Relaxed structures from a DFT study of an O vacancy near the interface of SiO2 on the polar faces of 4H-SiC (model 3)

They can include metastable forms and reference structures, such as a clean host or a free molecule. Learned potentials proposed many of the starting structures, and made any amorphous part.

A periodic cell (C182H16O123Si238, charge -1, net moment 1 μB), relaxed in HSE06:
559
Lattice="10.6704 11.089 0 -11.524 11.089 0 -0.2774 0.1456 26.3739" pbc="T T T"
C 4.111 4.494 0.616
C 3.269 7.483 0.595
C 3.687 15.584 0.609
C 2.841 18.575 0.588
C -0.972 3.013 0.741
C -5.596 9.647 0.684
C 5.503 9.644 0.69
C -3.496 11.879 0.678
C 7.6 11.877 0.683
C -6.501 12.616 0.71
C 4.598 12.615 0.711
C -1.399 14.104 0.738
C -4.398 14.854 0.686
C 6.704 14.856 0.681
C 0.032 0.055 0.757
C 1.951 2.184 0.758
C 1.148 5.221 0.756
C -1.805 5.969 0.799
C -4.79 6.711 0.767
C 6.305 6.71 0.772
C 0.33 8.173 0.801
C -2.589 8.979 0.82
C 8.507 8.98 0.824
C -8.692 10.413 0.837
C 2.407 10.413 0.84
C -0.393 11.144 0.756
C 1.525 13.273 0.756
C 0.722 16.311 0.753
C -2.234 17.059 0.799
C -0.099 19.263 0.8
Si -7.817 13.841 1.25
Si 3.282 13.841 1.247
Si -2.253 4.244 1.331
Si 2.859 5.741 1.277
Si -6.092 7.942 1.306
Si 5.005 7.941 1.313
Si -6.917 10.886 1.29
Si 4.183 10.886 1.293
Si -1.757 12.355 1.284
Si 9.339 12.354 1.288
Si -4.793 13.117 1.319
Si 6.306 13.118 1.319
Si 0.295 14.588 1.348
Si -2.682 15.334 1.329
Si -5.684 16.071 1.313
Si 5.416 16.071 1.309
Si 2.433 16.83 1.271
Si 0.721 3.498 1.351
Si -0.11 6.457 1.378
Si -3.073 7.205 1.356
Si 2.026 8.66 1.382
Si -0.872 9.447 1.416
Si -3.926 10.183 1.371
Si 7.17 10.183 1.378
Si -0.537 17.546 1.376
Si -3.502 18.295 1.359
Si 1.597 19.749 1.379
Si -1.3 20.536 1.418
Si -9.904 11.634 1.63
Si 1.195 11.635 1.63
C 0.743 3.5 3.239
C -2.246 4.238 3.221
C 2.881 5.732 3.185
C -3.084 7.216 3.236
C -6.092 7.942 3.199
C 5.006 7.943 3.206
C -3.934 10.163 3.241
C 7.163 10.164 3.247
C -6.933 10.889 3.2
C 4.166 10.889 3.204
C -1.797 12.366 3.203
C 9.3 12.366 3.207
C -4.8 13.112 3.204
C 6.298 13.112 3.205
C -7.806 13.851 3.172
C 3.293 13.851 3.17
C 0.318 14.588 3.236
C -2.674 15.327 3.219
C -5.67 16.07 3.2
C 5.429 16.069 3.197
C 2.455 16.82 3.18
C -3.512 18.307 3.239
C -0.101 6.46 3.258
C 2.038 8.668 3.266
C -0.922 9.427 3.288
C -0.528 17.55 3.256
C 1.61 19.756 3.262
C -1.35 20.517 3.29
C -9.913 11.633 3.418
C 1.186 11.633 3.418
Si 2.455 4.003 3.836
Si -3.524 5.475 3.843
Si 4.58 6.218 3.839
Si -5.226 11.387 3.849
Si -3.088 13.6 3.84
Si 8.01 13.599 3.845
Si -6.091 14.346 3.825
Si 5.008 14.345 3.826
Si 2.03 15.091 3.833
Si -3.952 16.565 3.842
Si 4.155 17.305 3.834
Si 0.307 1.795 3.915
Si -0.536 4.737 3.869
Si 1.608 6.946 3.878
Si -1.374 7.697 3.885
Si -4.377 8.433 3.851
Si 6.72 8.435 3.857
Si -7.357 9.17 3.863
Si 3.741 9.171 3.869
Si -2.221 10.654 3.875
Si 8.876 10.654 3.881
Si 5.872 11.389 3.856
Si -8.183 12.138 3.891
Si 2.916 12.138 3.893
Si -0.118 12.883 3.911
Si -0.962 15.826 3.864
Si 1.182 18.034 3.873
Si -1.801 18.787 3.885
Si 0.766 9.887 3.951
Si 0.338 20.976 3.95
C 2.461 4.003 5.736
C -3.52 5.476 5.735
C 4.586 6.22 5.731
C -4.376 8.429 5.74
C 6.721 8.432 5.747
C -5.224 11.385 5.738
C 5.874 11.386 5.746
C -3.088 13.603 5.734
C 8.01 13.602 5.74
C -6.083 14.347 5.72
C 5.017 14.345 5.723
C 2.037 15.089 5.733
C -3.947 16.567 5.734
C 4.161 17.306 5.727
C 0.319 1.79 5.79
C -0.526 4.742 5.758
C 1.611 6.954 5.766
C -1.378 7.698 5.77
C -7.358 9.175 5.754
C 3.74 9.177 5.761
C 0.762 9.903 5.819
C -2.229 10.649 5.762
C 8.868 10.65 5.769
C -8.194 12.137 5.771
C 2.904 12.136 5.775
C -0.106 12.878 5.787
C -0.952 15.83 5.753
C 1.185 18.041 5.761
C -1.804 18.786 5.77
C 0.334 20.992 5.819
Si -4.801 13.113 6.349
Si 0.756 3.516 6.393
Si -2.234 4.244 6.364
Si 2.888 5.724 6.379
Si -0.096 6.467 6.393
Si -3.089 7.201 6.369
Si -6.082 7.937 6.37
Si 5.014 7.94 6.377
Si 2.043 8.672 6.414
Si -0.953 9.417 6.413
Si -3.941 10.15 6.369
Si 7.158 10.154 6.381
Si -6.925 10.895 6.383
Si 4.174 10.897 6.393
Si -9.912 11.645 6.407
Si 1.186 11.643 6.409
Si -1.811 12.375 6.383
Si 9.286 12.376 6.394
Si 6.299 13.112 6.361
Si -7.783 13.865 6.372
Si 3.318 13.863 6.376
Si 0.333 14.604 6.385
Si -2.66 15.334 6.356
Si -5.659 16.075 6.351
Si 5.441 16.073 6.354
Si 2.462 16.811 6.375
Si -0.521 17.555 6.388
Si -3.516 18.292 6.37
Si 1.615 19.76 6.411
Si -1.381 20.506 6.416
C -2.223 4.248 8.24
C -3.08 7.204 8.246
C -4.802 13.109 8.227
C 6.301 13.108 8.239
C -7.789 13.864 8.248
C -2.65 15.339 8.232
C -5.66 16.077 8.233
C 5.44 16.074 8.235
C -3.508 18.295 8.248
C 0.762 3.516 8.277
C 2.886 5.728 8.264
C -0.088 6.479 8.277
C -6.084 7.935 8.252
C 5.013 7.938 8.262
C -9.058 8.677 8.294
C 2.041 8.678 8.298
C -0.949 9.424 8.297
C -3.938 10.142 8.251
C 7.161 10.147 8.266
C -6.932 10.893 8.259
C 4.168 10.896 8.273
C -9.914 11.646 8.293
C 1.184 11.644 8.298
C -1.805 12.371 8.253
C 9.294 12.37 8.264
C 3.314 13.86 8.253
C 0.339 14.603 8.269
C 2.46 16.813 8.259
C -0.514 17.565 8.272
C -1.377 20.51 8.299
Si -3.936 3.751 8.847
Si -4.366 14.844 8.829
Si -0.1 0.059 8.934
Si 2.042 2.285 8.923
Si -0.95 3.004 8.89
Si 4.153 4.491 8.888
Si 1.184 5.242 8.914
Si -1.796 5.977 8.885
Si -4.785 6.713 8.864
Si 6.311 6.715 8.867
Si 3.31 7.442 8.927
Si 0.334 8.202 8.943
Si -2.65 8.917 8.916
Si -5.65 9.659 8.879
Si 5.451 9.662 8.894
Si -8.637 10.405 8.917
Si 2.464 10.404 8.925
Si -0.53 11.15 8.928
Si -3.513 11.872 8.856
Si 7.591 11.878 8.889
Si -6.519 12.627 8.868
Si 4.59 12.629 8.891
Si 1.62 13.373 8.92
Si -1.373 14.094 8.869
Si 3.73 15.578 8.888
Si 0.758 16.329 8.907
Si -2.221 17.071 8.875
Si 2.884 18.527 8.916
Si -0.094 19.286 8.941
Si -3.078 20.008 8.923
C -3.932 3.755 10.704
C -4.775 6.72 10.732
C -3.518 11.862 10.723
C -6.528 12.626 10.747
C -1.372 14.085 10.743
C -4.36 14.847 10.688
C -5.203 17.807 10.739
C -0.95 2.994 10.763
C 4.146 4.491 10.777
C 1.181 5.249 10.802
C -1.777 5.982 10.762
C 3.303 7.438 10.833
C -2.637 8.91 10.82
C -5.651 9.654 10.759
C 5.452 9.655 10.774
C -8.638 10.41 10.806
C 2.463 10.408 10.818
C -11.624 11.152 10.827
C -0.537 11.162 10.832
C 7.594 11.869 10.762
C 4.586 12.629 10.774
C -9.478 13.382 10.826
C 1.625 13.38 10.821
C 3.72 15.579 10.772
C 0.752 16.332 10.8
C -2.203 17.075 10.755
C 2.877 18.521 10.816
C -3.065 19.996 10.828
C 0.343 8.223 10.853
C -0.086 19.298 10.853
Si -2.223 4.244 11.341
Si -5.219 4.989 11.298
Si -4.801 13.113 11.269
Si 6.317 13.122 11.339
Si -2.641 15.34 11.297
Si -5.649 16.078 11.294
Si 0.731 3.522 11.411
Si -0.084 6.49 11.443
Si -3.07 7.162 11.429
Si -6.069 7.92 11.378
Si 5.029 7.925 11.39
Si -3.939 10.141 11.374
Si 7.166 10.15 11.396
Si -6.924 10.894 11.385
Si 4.183 10.898 11.403
Si -9.919 11.655 11.446
Si 1.185 11.654 11.435
Si -1.855 12.387 11.417
Si 0.317 14.607 11.402
Si -3.497 18.252 11.428
Si -1.397 1.292 11.473
Si 2.872 5.707 11.474
Si -9.04 8.696 11.474
Si 2.054 8.699 11.502
Si -0.945 9.446 11.503
Si -7.763 13.869 11.466
Si 3.342 13.871 11.476
Si 2.45 16.792 11.464
Si -0.509 17.569 11.451
Si -1.37 20.532 11.503
C -5.245 5.006 13.098
C -4.807 13.095 13.075
C -2.614 15.351 13.116
C -5.667 16.084 13.105
C -2.203 4.272 13.153
C -6.066 7.893 13.246
C -3.954 10.123 13.245
C 6.313 13.107 13.151
C 0.705 3.551 13.272
C -0.058 6.523 13.335
C -3.068 7.13 13.337
C 5.037 7.89 13.26
C 7.154 10.119 13.265
C -6.9 10.891 13.267
C 4.199 10.888 13.283
C -9.903 11.682 13.326
C 1.183 11.686 13.315
C -1.912 12.403 13.341
C 0.282 14.616 13.279
C -3.493 18.198 13.348
C 2.869 5.689 13.432
C -9.005 8.718 13.397
C 9.242 12.382 13.374
C -7.726 13.875 13.443
C 3.367 13.88 13.438
C 2.436 16.771 13.414
C -0.486 17.579 13.366
C 2.086 8.723 13.451
C -0.939 9.479 13.455
C -1.364 20.542 13.452
Si -0.593 4.806 13.847
Si -4.351 8.361 13.818
Si 6.753 8.364 13.831
Si -5.195 11.431 13.754
Si 5.911 11.438 13.785
Si -0.185 12.894 13.827
Si -3.242 13.754 13.838
Si 4.205 17.238 13.842
Si 0.269 1.834 13.944
Si -3.578 5.285 13.896
Si 4.638 6.149 13.851
Si -7.236 9.167 13.945
Si -8.162 12.114 13.917
Si 2.941 12.125 13.909
Si -5.876 14.398 13.868
Si 5.233 14.429 13.919
Si -1.008 15.857 13.872
Si -3.987 16.361 13.858
Si -2.782 2.68 14.017
Si 2.381 3.925 14.018
Si 1.631 6.989 14.038
Si -1.383 7.701 13.983
Si 3.867 9.169 13.969
Si -10.287 9.978 14.016
Si -2.316 10.672 13.977
Si 8.801 10.677 13.986
Si 1.968 15.009 14.021
Si 1.226 18.089 14.013
Si -1.804 18.777 13.993
Si 0.806 10.004 14.057
C -4.023 3.863 15.134
C -4.359 14.827 15.08
O -4.386 8.265 15.443
O 6.013 11.6 15.408
O -5.068 11.658 15.37
O -0.336 12.974 15.439
O -0.871 5.051 15.459
O 4.877 5.939 15.459
H -1.393 7.694 15.463
O 6.727 8.246 15.454
O -8.126 11.91 15.542
O 2.986 11.936 15.534
O -1.316 15.932 15.505
O 4.371 17.073 15.461
H -1.822 18.746 15.475
O 2.002 3.606 15.626
O -6.867 9.145 15.579
O 4.247 9.126 15.601
O -2.636 10.686 15.612
O 8.487 10.675 15.63
O 1.663 7.091 15.695
O -10.091 10.152 15.662
O 0.994 10.26 15.704
O 1.623 14.74 15.657
O 1.336 18.289 15.652
Si 0.806 2.525 16.132
H -3.971 3.816 16.213
H -4.356 14.822 16.164
Si -3.984 11.103 16.428
Si 7.136 11.091 16.445
Si -5.541 8.744 16.465
Si 5.581 8.738 16.484
Si -9.211 11.227 16.528
Si 0.59 13.754 16.499
Si 1.955 11.268 16.579
Si -0.605 4.815 17.023
O -0.282 3.237 17.132
Si 4.743 6.044 17.053
O -10.142 12.429 17.078
Si -1.01 15.987 17.087
Si 4.265 17.152 17.055
Si 1.828 6.617 17.235
Si 1.42 17.875 17.21
O 6.344 9.926 17.279
O -4.795 9.953 17.252
O 1.272 12.553 17.322
O -3.61 12.284 17.448
O 3.219 5.866 17.477
O -5.872 7.539 17.489
O 5.255 7.519 17.496
O 7.497 12.268 17.473
O -0.413 14.539 17.496
O 0.149 16.989 17.493
O 2.735 17.009 17.502
O 0.694 5.563 17.584
O 2.687 10.528 17.802
O -8.473 10.612 17.814
O -5.986 15.941 17.784
O 5.037 15.954 17.792
O -1.746 5.468 17.982
O -2.199 16.579 18.024
O 1.75 7.746 18.396
O 1.368 18.98 18.395
Si -3.915 12.741 18.942
Si 7.167 12.755 18.949
O -4.478 14.251 19.007
O 6.574 14.256 18.983
Si -5.787 15.181 19.189
Si 5.261 15.176 19.183
Si -1.494 6.214 19.416
O -0.617 7.593 19.436
Si 2.555 10.506 19.41
Si -8.551 10.553 19.422
Si -1.906 17.361 19.439
O -1.025 18.738 19.434
O 4.01 14.236 19.607
O -7.047 14.26 19.621
Si 0.886 8.162 19.706
O -4.991 11.76 19.665
O 6.101 11.766 19.681
Si 0.473 19.314 19.714
O 1.144 9.772 19.806
O -2.523 12.661 19.767
O 8.548 12.721 19.796
O -7.282 9.637 19.887
O 3.814 9.598 19.898
O -9.955 9.833 19.864
O -2.957 6.625 19.95
O -3.358 17.78 19.991
O -8.485 12.046 20.066
O 2.605 11.996 20.068
O -5.152 5.192 20.334
O -5.529 16.294 20.33
O -0.732 5.117 20.35
O -1.131 16.271 20.37
O -5.238 7.851 20.487
O 5.858 7.855 20.509
Si 3.394 13.248 20.744
Si -4.347 6.527 20.754
Si -7.677 13.275 20.753
Si -4.756 17.638 20.773
Si -6.334 8.933 20.997
Si 4.759 8.926 21.023
O 1.342 7.598 21.17
O 0.933 18.699 21.154
Si -5.245 11.68 21.271
Si 5.837 11.682 21.285
Si -2.467 12.748 21.372
Si 8.603 12.769 21.401
O -6.497 12.62 21.65
O -5.516 10.148 21.711
O 5.564 10.151 21.729
O 4.578 12.618 21.652
O 2.484 14.132 21.741
Si -0.755 4.47 21.826
O -8.585 14.148 21.757
O -2.082 14.239 21.805
Si -1.174 15.565 21.819
O -1.688 3.161 21.876
O -7.295 8.141 22.015
O 3.793 8.135 22.037
O -1.408 11.714 22.005
O 9.672 11.729 22.009
O -3.922 12.311 21.959
O 7.152 12.313 21.985
O 2.792 5.699 22.104
O 2.371 16.787 22.091
O -3.982 6.368 22.33
Si 2.457 7.274 22.299
O -4.411 17.472 22.35
Si 2.043 18.365 22.284
O 0.696 4.135 22.425
O 0.27 15.238 22.434
Si 2.294 4.252 22.624
Si 1.871 15.34 22.615
O -1.454 5.548 22.783
O -1.904 16.592 22.806
O -2.329 9.614 23.279
O 8.756 9.629 23.282
Si -2.855 5.981 23.41
Si -3.287 17.077 23.428
Si -1.596 11.047 23.456
Si 9.495 11.059 23.459
O 1.603 18.689 23.848
O 2.022 7.595 23.865
O -0.128 11.045 24.127
O -11.23 11.05 24.126
O 2.693 4.186 24.209
O 2.284 15.273 24.196
O -2.461 7.257 24.298
O -2.855 18.359 24.291
Si -3.034 8.73 24.434
Si -3.455 19.821 24.438
O -3.348 4.897 24.474
O -4.639 8.641 24.534
O 6.464 8.62 24.546
O -2.512 11.897 24.467
O 8.587 11.911 24.477
O -3.813 16.027 24.506
O -6.271 15.182 24.631
O 4.844 15.213 24.622
O -7.13 9.105 24.692
O 3.972 9.094 24.698
O -5.156 11.118 24.685
O 5.953 11.097 24.687
O -4.361 13.53 24.674
O 6.7 13.51 24.68
O 4.072 6.389 24.77
O 3.645 17.487 24.766
Si 3.901 4.808 25.12
Si -7.927 7.728 25.05
Si 3.171 7.72 25.058
Si 3.482 15.905 25.113
Si -5.715 9.682 25.205
Si 5.389 9.666 25.212
Si -3.939 12.084 25.201
Si 7.155 12.077 25.207
Si -4.784 14.964 25.21
Si 6.324 14.962 25.202
Si -10.708 11.49 25.579
Si 0.393 11.488 25.579
O 1.36 1.969 25.732
O 0.936 13.057 25.73
O -2.541 9.4 25.81
O 8.553 9.407 25.814
O -9.36 10.557 25.804
O 1.741 10.557 25.806
H -1.214 3.182 26.018
H 0.818 5.358 26.033
H -5.047 6.858 26.047
H -6.773 12.746 25.986
H 4.328 12.743 25.987
H -1.641 14.273 26.015
H 0.389 16.448 26.029
H -2.053 6.132 26.083
H 6.047 6.857 26.052
H 0.052 8.33 26.078
H -2.482 17.225 26.084
H -0.38 19.421 26.077
